Computed values

* outward hopping of H atoms at the NiAl(110) surface with Al/Ni termination, 1.4 H atoms/nm², from its most stable site 2.15 to 4.3 Å deep to that up to 2.15 Å deep, no tunneling: rev-vdW-DF2 + harmonic transition-state theory (remark: not checked against measurements) log₁₀(k/s⁻¹) at 200 °C 8.4, log₁₀(k/s⁻¹) at 300 °C 9.2, log₁₀(k/s⁻¹) at 400 °C 9.8
* freestanding ZrO2 membrane with (100) faces and 6 cation layers, derived from the antipolar orthorhombic Pbca polymorph, indexed on a 10.1 × 5.3 × 5.1 Å cell, with 4 H2O taken up on each face per 27 Å² cell: one-shot HSE06 on r2SCAN+rVV10 orbitals and geometries (remark: not checked against measurements; some molecules are loosely bound and turn easily; sensitive to the arrangement of H; the k-mesh can miss a band edge) mean IE of the two faces 8.71 eV, average electron affinity (EA) of the top and bottom surfaces 3.00 eV, calculated Eg (counting any surface states) 5.70 eV
* free-standing wurtzite (P6_3mc) ZnO(10-10) slab with 2 cation layers, bare: r2SCAN+rVV10 (remark: not checked against measurements; the film left that phase as it relaxed, and what it became depends on the search) half the slab's total excess 2D stress along the 3.23 Å lattice vector (tensile positive) -1.97 N/m, excess in-plane normal force per unit width per face perpendicular to the 3.23 Å cell edge (positive in tension) -2.45 N/m, excess shear stress per face along the 3.23 Å cell edge (absolute value) 0.00 N/m
* gaseous SiF(CH3)3, 10 Pa in 100 Pa of N2: unimolecular rate theory on CCSD(T)//PBE0-D3(BJ) (remark: the same calculation in ωB97M-V missed its lab check on main-group rates; faster routes may be missing) log10 k_uni (k_uni in s⁻¹, summed over all one-step decomposition channels) at 100 °C -35.1, log10 k_uni (k_uni in s⁻¹, summed over all one-step decomposition channels) at 200 °C -24.5, log10 k_uni (k_uni in s⁻¹, summed over all one-step decomposition channels) at 300 °C -17.1, log10 k_uni (k_uni in s⁻¹, summed over all one-step decomposition channels) at 400 °C -11.8, thermal decomposition temperature, defined by k = 0.01 s⁻¹ for total one-step unimolecular decomposition 720 °C
* α-cristobalite SiO2(101) with 4.9 single silanols per nm², W atom (in C2H5F4W; bonded to 4 F and C, and to O of the surface) of the adsorbed product of the step O-WF5* + BEt3 → O-WEtF4* + BEt2F (earlier: WF6 binds at O-H and loses F as HF), coverage 0.61 per nm²: r2SCAN on r2SCAN+rVV10 geometries (remark: the product may have lower forms) ground-state q_Bader(W) 3.10 e
* *CHCHC(CHC)CHCH + *O → *CHCHC(CHC)CHC + *OH on Co(0001): RPBE//rev-vdW-DF2 reaction barrier referenced to the separately adsorbed reactants 1.30 eV
* amorphous SiOCN with 11 at.% H (Si40O40N18C10H14 model), reaction Si-N + HCl → Si-Cl + H-N of one molecule with one Si-N bond, at one 1.81 Å bond picked as typical, with the attacked Si bonded to 2 O and 2 N, and the leaving N to 3 Si at angles of 106° and 127° to the bond, at the transition state: r2SCAN+rVV10 (remark: the glass is a bond-switching model) separation between the Si under attack and the departing N 2.15 Å, Si(attacked)–Cl(molecule) distance 2.52 Å, distance of the transferred hydrogen atom from the molecule's chlorine atom 1.81 Å, N(leaving)–H(transferred) distance 1.07 Å
* gas-phase reaction between MoOCl4 and SiCl2 yielding the insertion product MoO(SiCl3)Cl3: r2SCAN-D4//ωB97X-D3(BJ) (remark: the same calculation in ωB97M-V missed its lab check on transition metals' reaction enthalpies) enthalpy change from reactants to products at 298 K -189.0 kJ/mol